compound	symmetry	system	method	remark	result
hydroxylated monoclinic HfO2(001), with 7.6 bridging OH per nm², after replacing 0.9 OH per nm² by F	-	1.05 nm² cell	r2SCAN+rVV10	-	pre-modification mean Bader charge of surface Hf that becomes bonded to 1 added F 2.71 e; average Bader charge on surface Hf atoms with 1 added F, after surface modification 2.72 e; initial mean bond distance to back-bonded O neighbors, intact bonds, for surface Hf that takes up 1 added F 2.123 Å; post-modification average Hf–O back-bond distance (unbroken bonds) at surface Hf sites with 1 added F 2.116 Å
clean (100) surface of silicon with p(2×2) ordering of buckled dimers	-	C atom (bonded to 2 H, N and C; one of 2 alike) of intact adsorbed HNEt2, at a coverage of 0.85/nm²	r2SCAN on r2SCAN+rVV10 geometries	-	net Bader charge of the carbon atom in the ground state 0.26 e; net Bader charge of the core-ionized carbon atom, core-hole charge included -0.81 e; number of electrons gained by the adsorbate on core-hole formation from Bader analysis, which overestimates the charge transfer 0.18
gas-phase reaction Hf(CH3O)3Cp + SiH3NHSiH3 → Hf(N(SiH3)2)(CH3O)2Cp + CH3OH	-	second reactant: a molecular model of an imide bridge; surface modeled: silicon nitride	ωB97M-V//ωB97X-D3(BJ)	-	transmission coefficient κ (Eckart tunneling, highest TS, 100 °C) 1; transmission coefficient κ (Eckart tunneling, highest TS, 200 °C) 1; transmission coefficient κ (Eckart tunneling, highest TS, 300 °C) 1; transmission coefficient κ (Eckart tunneling, highest TS, 400 °C) 1
Cu at the bcc Mo Σ17 (530)[001] symmetric tilt grain boundary	-	lowest-energy interstitial site, one solute atom per 0.87 nm²	r2SCAN	this method missed its lab check	ΔE_seg (bulk Mo substitutional reference, negative = exothermic segregation) -0.29 eV
reduced-density amorphous InGaZnO₄ (ρ = 4.75 g cm⁻³)	-	Ga atom (bonded to 4 O; 2.75 Å from the defect) at an O vacancy (charge +2; the missing O was bonded to 1 In, 1 Ga and 1 Zn; nearest metals In at 2.3 Å, Zn at 2.4 Å, Ga at 2.7 Å, Zn at 2.9 Å and Zn at 3.5 Å)	r2SCAN	not checked against measurements; a learned potential made the glass; includes a lasting rearrangement of the glass; without the cell's charged background, about 0.2 eV higher per unit of positive charge; with the core hole its sign may differ	Ga 1s BE shift (initial state only) vs. mean Ga BE of the defect-free film 0.59 eV; initial-state chemical shift of the Ga 1s XPS binding energy from the same atom's defect-free value 0.55 eV
α-cristobalite SiO₂(101) with 4.9 Q³ silanols/nm²	-	Al atom (bonded to 3 C, and to O of the surface) of intact adsorbed Al2Me6, at a coverage of 0.61/nm²	PBEsol ΔSCF on r2SCAN+rVV10 geometries	its lab check passed, but had no case like this; partly dissociated, with a bond stretched by over 18%; its calibration, in a metal, may not carry over	Al 2p3/2 core-level binding energy (CLBE, from the surface's pre-adsorption vacuum level, aligned to one measured peak) 78.33 eV
gaseous MoOF4 in the saturated vapor over solid MoOF4	-	one-dimensional polymer, space group P21/c, primitive-cell Z = 8	r2SCAN-D4//rev-vdW-DF2	the same calculation in rev-vdW-DF2 missed its lab check on differences between like compounds; melting and decomposition are ignored	amount fraction at the temperature at which the equilibrium vapour pressure is 1 Torr 0.96
gas-phase reaction InCl2(OEt) → InHCl2 + MeCHO	-	-	transition-state theory on ωB97M-V//PBE0-D3(BJ)	not checked against measurements	decadic logarithm of k∞ in s⁻¹ at a temperature of 200 °C -0.1; decadic logarithm of k∞ in s⁻¹ at a temperature of 300 °C 2.3; decadic logarithm of k∞ in s⁻¹ at a temperature of 400 °C 4.0
bare Cu(111)	-	ordered monolayer of the alkyne C10H18 (R-C≡CH → RCC* + ½ H2, R = octyl)	BEEF-vdW on rev-vdW-DF2 geometries	this kind of calculation missed its lab check	surface coverage that minimizes the energy per molecule (out of 3.64, 4.55 and 5.21) 3.64 molecules/nm²
single Mo adatom on one layer of pseudomorphic Rh on Ir(111)	-	-	transition-state theory on PBEsol with r2SCAN+rVV10's prefactor	not checked against measurements; the added element's arrangement is assumed	single-path hopping rate in the most favourable direction at 25 °C 10000 s⁻¹; single-path hopping rate in the most favourable direction at 100 °C 520000 s⁻¹; single-path hopping rate in the most favourable direction at 250 °C 4.7e+07 s⁻¹; single-path hopping rate in the most favourable direction at 400 °C 5.7e+08 s⁻¹
tetragonal Ti₂N	P4₂/mnm, No. 136	vacancy-mediated migration of Ag, Ti-site substitutional–vacancy pair, vacancy also on the Ti site	RPBE on r2SCAN geometries	the same calculation in r2SCAN missed its lab check	activation energy of diffusion at a fixed vacancy concentration 1.59 eV
cubic Ni₂Zn₃Ge	Fd3̄m, No. 227	r2SCAN-relaxed structure	HSE06 + Boltzmann transport with a constant relaxation time	the same calculation in r2SCAN missed its lab check on Hall coefficients for a constant mean free path	ordinary RH at 295 K (low-field limit, negative if electron-like) 2.15 ×10⁻¹⁰ m³/C